First-principles data

crystal  method  energy referenced to the starting point [eV]
configuration 233025 of the defect formed by inserting 3 oxygen atom(s) into silicon  Ours   (PBEsol)  -0.24